Simulation summary

Calculations on the silver magnesium zinc arsenide Ag₂MgZnAs₂ (P4̄m2, #115) with PET-OMat-S (machine-learned potential) yield a formation energy per atom of -0.13 eV per atom.